Calculated properties

Task: estimate the DFT (PBEsol) result for MnNiCu2 (space group I4/mmm).
Answer: longitudinal speed of sound in a polycrystal 5.483 km/s, transverse speed of sound in a polycrystal 2.801 km/s and elastic Debye temperature 414.6 K

Q: What does rev-vdW-DF2 give for La5Pb3Se (space group P6_3/mcm)?
A: The density of states within about 0.4 eV of the Fermi level is 0.738 states/eV per atom.

Task: estimate the HSE06 hybrid DFT result for a neutral Pt-on-Au antisite (site 2 of 3) in PtAu2Cu3 (space group C2/m) (36-atom cell, from the pure elements) (remark: doubtful: it includes the strain energy of another functional's geometry).
Answer: formation energy -0.3 eV

Q: What does MACE-MPA-0 (machine-learned potential) give for VW2Ge3Si3 (space group I4mm)?
A: The bulk modulus is 188 GPa.

Task: estimate the r2SCAN meta-GGA result for the Pb_Ga defect (2-fold site) in FeGa3 (space group P4_2/mnm) (8.33% Pb).
Answer: lattice constant a 6.311 Å, lattice constant c 6.513 Å, mean distance from the doped site to its 2 nearest neighbours 2.495 Å and change in volume per atom 4.341 %

Task: estimate the r2SCAN+SOC result for the (110) surface of AgCu6 (space group Immm) (6.3 Å film).
Answer: work function 4.7 eV

Task: estimate the r2SCAN meta-GGA result for the Nb_Hf defect (13-fold site) in Hf6RhSn2 (space group P-62m) (1 in 18).
Answer: density of states within about 0.4 eV of the Fermi level 0.712 states/eV per atom

Task: estimate the HSE06 hybrid DFT result for HfTaCN (11-20) (space group P3m1) (7.7 Å film).
Answer: calculated band gap 0.0 eV

Task: estimate the DFT (PBEsol) result for Mg3Sc4Ru (110) (space group P4/mmm) (9.1 Å film).
Answer: density of states within about 0.2 eV of the Fermi level 1.182 states/eV per atom

Task: estimate the DFT (PBEsol) result for the neutral V_Ga defect (next to 4 Sb) in InGa3N2Sb2 (space group R3m) (32-atom cell).
Answer: density of states within about 0.4 eV of the Fermi level 0.217 states/eV per atom

Task: estimate the HSE06 hybrid DFT result for the As_Nb defect in L12 NbRu3 (1 in 8) (remark: doubtful).
Answer: substitution energy 1.6 eV

Task: estimate the HSE06 hybrid DFT result for Hf3Co2Si3 (space group Cmcm).
Answer: volume 15 Å³/atom

Q: What does OFR2 give for the neutral Si_Rh defect (next to 6 Rh, 2 Si and 4 Ti) in Ti2Rh5Si (space group Pbam) (32-atom cell, from the pure elements) (remark: doubtful: it includes the strain energy of another functional's geometry)?
A: The formation energy is 0.9 eV.

Q: What does DFT (PBEsol) give for Rb2HOCl (space group P21/m)?
A: The volume is 24 Å³/atom.

Task: estimate the DFT-LDA result for Sc2Hf3N4 (space group P-3m1).
Answer: density of states within about 0.4 eV of the Fermi level 0.323 states/eV per atom

Task: estimate the r2SCAN+rVV10 result for the Si_Al defect in La2FeAlO6 (space group C2/m) (1 in 4) (remark: not the ground state; doubtful: it includes the strain energy of another functional's geometry).
Answer: substitution energy 1.1 eV

Q: What does HSE06 hybrid DFT give for BaMgAg (space group I4/mmm)?
A: The density of states within about 0.4 eV of the Fermi level is 0.652 states/eV per atom.

Task: estimate the r2SCAN meta-GGA result for Zr2CuZn6 (0001) (space group P-3m1) (11.0 Å film).
Answer: work function 4.5 eV

Task: estimate the HSE06 hybrid DFT result for a neutral P vacancy (next to 2 Al and 2 In) in InAl4P2As3 (space group Cm) (30-atom cell).
Answer: calculated widest gap near the Fermi level 1.419 eV and calculated gap between filled and empty levels 0.000 eV

Task: estimate the r2SCAN-L result for the neutral Sc_Mg defect in MgSc2Ru4Al (space group P4/mmm) (32-atom cell).
Answer: density of states within about 0.4 eV of the Fermi level 0.952 states/eV per atom

Task: estimate the r2SCAN meta-GGA result for the neutral Pt_Al defect in Ba2CaPt7Al2 (space group R-3m) (48-atom cell).
Answer: density of states within about 0.4 eV of the Fermi level 0.390 states/eV per atom

Task: estimate the DFT (PBEsol) result for InAl2NAs2 (space group P3m1) (remark: without LO-TO splitting).
Answer: highest zone-center phonon 670 cm-1

Task: estimate the vdW-DF result for a neutral Al vacancy (site 1 of 6) in GaAl6P3As4 (space group Imm2) (28-atom cell, from the pure elements) (remark: doubtful: it includes the strain energy of another functional's geometry).
Answer: formation energy 3.8 eV

Task: estimate the PET-MAD-S 1.6+D3(BJ) (machine-learned potential) result for FrKCl2 (11-20) (space group R-3m) (7.0 Å film).
Answer: surface energy 0.3 J/m2